Simulation summary

Q: What does PBE give for SrCd<sub>3</sub>F<sub>8</sub> (strontium cadmium fluoride) in No. 221 (at 8 GPa)?
A: The atomic volume is 13.4 Å^3/atom.

Q: What does PBEsol give for YZrFe4 in F-43m?
A: The atomic volume is 14.6 Å^3/atom.